Calculations on F migration by the interstitial mechanism in MoC in P-6m2 (on the way F takes a site of C and pushes that atom out, at the highest saddle for diffusion in three dimensions, F next to 4 Mo and 3 C, host C displaced off the lattice sites) with r2SCAN yield a vibrational energy ħω of F in the fixed host (lower of two modes across the path) of 61 meV and a vibrational energy ħω of F in the fixed host (higher of two modes across the path) of 91 meV. Calculations on a lone Hf ad-atom on W(211) with RPBE (remark: the same calculation in r2SCAN+rVV10 missed its lab check on metal adatoms) yield an adsorption energy from the free atom (negative if bound) of -6.482 eV. Calculations on a surface Hf atom (bonded to 6 O, and to Cl of the adsorbate; 1.1 Å below the adsorbate-free surface's top heavy atom; one of 2 alike) beside intact adsorbed SiCl4 on clean monoclinic HfO2(001) surface (at a coverage of 0.95/nm²) with r2SCAN+rVV10 (remark: the surface is metastable, as it has a lower form; at best metastable, as a reacted form is lower) yield a shortest bond length Hf-O of 1.96 Å, a longest bond length Hf-O of 2.50 Å and a bond length Hf-Cl (to the adsorbate) of 3.13 Å. With harmonic transition-state theory on RPBE//rev-vdW-DF2, we obtain for HCOOH* → CHOH* + O* on Cp-precovered Ir(111) (1.9 Cp/nm²) (simulation cell of 1.61 nm² in the surface plane) (remark: the layer has a lower arrangement that the search missed) a log10 of the backward rate constant in s⁻¹ (300 °C, per site at unit coverages) of 7.2. With r2SCAN + Kubo-Greenwood on PBEsol geometries, we obtain for amorphous solid Ru45Al30C25 (quenched from the melt, no thermal motion) (remark: this method missed its lab check on glasses; some light atoms bonded to each other; a learned potential made the glass) a residual resistivity of 283 μΩ cm. Calculations on the reaction of HF(aq) with the low-k SiOCH model cluster Si(CH3)(OH)2-OSiH3 that cleaves the Si–O bond (extra explicit waters: 6, etchant: 1 M, mechanism: associative) with r2SCAN-D4/SMD//B3LYP-D4 (remark: this method missed its lab check) yield a Gibbs energy barrier at 25 °C (largest rise from the reactants or any minimum reached first) of 54.6 kJ/mol and a log10 of the Eyring rate per bond in s⁻¹ (25 °C, 1 mol/L of etchant) of 3.2. Calculations on a Cl atom (bonded to 3 Y of the surface) of reacted HCl (split into Cl (on Y) and H (on O)) on bare bixbyite Y2O3(111) (coverage 0.52 per nm²) with r2SCAN on r2SCAN+rVV10 geometries (remark: other products may be lower) yield a Bader charge of Cl (ground state) of -0.82 e, a Bader charge of Cl (with the core hole, counting its charge) of -0.01 e and an adsorbate's gain of Bader electrons with the core hole (which overstates the charge transfer) of 0.19. Calculations on (001)-oriented polar orthorhombic Hf0.5Zr0.5O2 (space group Pca2_1) between short-circuited (110)-oriented molybdenum electrodes (8 cation planes, ordered alloy, coherently strained bcc Mo, abrupt single-domain, P (vs cubic fluorite) from bottom to top, H_i between cation planes 4 and 5 from the bottom, 1 per 79 Å², neutral cell) with r2SCAN+rVV10 (remark: not checked against measurements) yield a distance from the added H to the nearest O (after relaxation) of 0.97 Å and a distance from the added H to the nearest Hf (after relaxation) of 2.41 Å. Calculations on the etch step F2(g) → F (on a further I) + F (on a further I), with none of the surface's bonds parted, and I-I formed (the first reaction of F2 near the Si-Si dimer bond of (*Si)2(*SiI)SiI) on I-terminated Si(100)-(2×1) (one I per dimer atom) (periodic slab with a lateral area of 1.18 nm²) with rev-vdW-DF2//r2SCAN+rVV10 (remark: not checked against measurements; includes the strain of a crowded layer) yield a reaction energy (from the separated reactants to the product) of -1.72 eV. With r2SCAN, we obtain for an O atom (bonded to 1 In, 1 Ga and 2 Zn; 3.95 Å from the defect) at an O vacancy (charge +2; the missing O was bonded to 1 In, 1 Ga and 2 Zn; nearest metals Zn at 2.1 Å, Zn at 2.3 Å, Ga at 2.3 Å, In at 2.6 Å and Ga at 2.9 Å) in amorphous indium gallium zinc oxide with an atomic ratio of In:Ga:Zn = 1:1:4 (remark: such values missed their lab check; a learned potential made the glass) a quadrupole coupling C_Q of ¹⁷O of -2.54 MHz and a field-gradient asymmetry η of 0.43. With PBEsol + non-self-consistent spin-orbit coupling on rescaled r2SCAN geometries, we obtain for a free-standing 1.17 nm thick (112) film of Al3Hf in I4/mmm (D022 structure, 5 atomic layers, 300 K, current along [1-10]) (remark: not checked against measurements) a ballistic conductance per width of 5.10 G₀/nm, a ballistic conductance per cross-sectional area of 0.337 ×10¹⁵ S/m², a ratio to the bulk's ballistic conductance per area of 0.738 and a ratio to the bulk's conductivity (at the same constant relaxation time) of 0.429. With rev-vdW-DF2, we obtain for the reaction Al(CH3)2Cl* → Al(CH3)Cl* + CH3* on Al/Ni-terminated NiAl(110) precovered with 3.7 (Cp) per nm² (1.64 nm² cell) (remark: this method missed its lab check on clean surfaces' barriers; it binds differently on the clean surface; the clean surface's cell may differ in width) an energy of the transition state less that on the clean surface, both relative to the gas of 1.16 eV.